First-principles data

* Pt₂Ti₂GeSi (space group R3m): PET-OMat-S (machine-learned potential) arithmetic mean of the Voigt and Reuss shear moduli 62.96 GPa, Hill-averaged Young's modulus 166.7 GPa, c11 254.1 GPa, c12 117.1 GPa, c13 103.2 GPa, c33 266.8 GPa
* Ag₂KRbSe₂ (space group P-3m1): GGA-PBEsol arithmetic mean of the Voigt and Reuss shear moduli 17.49 GPa, Hill-averaged Young's modulus 44.39 GPa, c11 84.05 GPa, c12 41.53 GPa, c13 13.33 GPa, c33 31.52 GPa
* TeAsF (space group P3m1): PET-MAD-S 1.6+D3(BJ) (machine-learned potential) (remark: doubtful: it relaxed to a cell whose proportions differ from the given one's by over 8%) arithmetic mean of the Voigt and Reuss shear moduli 20.88 GPa, Hill-averaged Young's modulus 54.34 GPa, c11 103.5 GPa, c12 49.18 GPa, c13 31.36 GPa, c33 40.10 GPa
* Li₂NaN₉ (space group C2/m): SevenNet-l3i5 (machine-learned potential) arithmetic mean of the Voigt and Reuss shear moduli 9.72 GPa, Hill-averaged Young's modulus 26.65 GPa, frequency of the highest optical mode at Γ in the computed cell 2231 cm-1, mixing energy relative to NaN₃ and LiN₃ in the R-3m structure 3.775 meV/atom, ν_VRH 0.370, v_L (polycrystal) 5.140 km/s
* ordered Ga₀.₅Al₀.₅P (space group P3m1): GGA-PBEsol arithmetic mean of the Voigt and Reuss shear moduli 47.74 GPa, Hill-averaged Young's modulus 120.8 GPa, c11 155.8 GPa, c12 57.02 GPa, c13 41.01 GPa
* Bi₂Zn₃Sr₃Na₃As (space group Imm2): GGA-PBEsol arithmetic mean of the Voigt and Reuss shear moduli 15.71 GPa, Hill-averaged Young's modulus 40.19 GPa, frequency of the highest optical mode at Γ in the computed cell 166.2 cm-1, mixing energy relative to NaSrZnBi and NaSrZnAs in the F-43m structure -6.789 meV/atom, ν_VRH 0.279, v_L (polycrystal) 3.133 km/s
* HfZr₂Pb₃O₉ (space group P3m1): SevenNet-0+D3(BJ) (machine-learned potential) arithmetic mean of the Voigt and Reuss shear moduli 51.27 GPa, Hill-averaged Young's modulus 135.6 GPa, c11 223.8 GPa, c12 97.85 GPa, c13 82.28 GPa, c33 182.1 GPa
* Hg₄STeSe₂ (space group Cm): Stillinger-Weber (force field) arithmetic mean of the Voigt and Reuss shear moduli 18.02 GPa, Hill-averaged Young's modulus 48.46 GPa, frequency of the highest optical mode at Γ in the computed cell 325.6 cm-1, mixing energy relative to Hg₄SSe₃ and Hg₄STe₃ in the Cm structure 7.041 meV/atom, ν_VRH 0.344, v_L (polycrystal) 3.058 km/s
* SrH₂CaO₂BrCl (space group Cm): MACE-MPA-0 (machine-learned potential) arithmetic mean of the Voigt and Reuss shear moduli 7.42 GPa, Hill-averaged Young's modulus 20.21 GPa, ν_VRH 0.363, v_L (polycrystal) 3.418 km/s, polycrystalline transverse sound velocity 1.587 km/s, θ_D^el 197.6 K
* LaRhNiGa2 (space group I-4m2): PET-OMat-S (machine-learned potential) arithmetic mean of the Voigt and Reuss shear moduli 30.97 GPa, Hill-averaged Young's modulus 83.92 GPa, c11 124.6 GPa, c12 78.81 GPa, c13 85.04 GPa, c33 120.7 GPa
* MoSbAs (space group C2/m): PET-MAD-S 1.6 (machine-learned potential) arithmetic mean of the Voigt and Reuss shear moduli 56.09 GPa, Hill-averaged Young's modulus 142.8 GPa, ν_VRH 0.273, v_L (polycrystal) 4.709 km/s, polycrystalline transverse sound velocity 2.631 km/s, θ_D^el 321.3 K
* Hg₂CuBS₄ (space group I-4): GGA-PBEsol arithmetic mean of the Voigt and Reuss shear moduli 29.49 GPa, Hill-averaged Young's modulus 79.21 GPa, c11 114.9 GPa, c12 73.05 GPa, c13 70.85 GPa